Q: What does r2SCAN on HSE06 geometries give for S on O's site in monoclinic ZrO2 (space group P21/c) (charge +1, spin 1/2, on the O site with 3 Zr at a mean 2.09 Å, about C1 symmetry, nucleus: Zr with 6 O at 2.07 to 2.20 Å and 1 S at 2.47 Å, 2.47 Å from the atom with the most spin) (remark: this charge is never the stable one)?
A: The C$_{Q}$(⁹¹Zr) is 26.3 MHz and the Voronoi atomic spin population ρ is -0.003 electrons.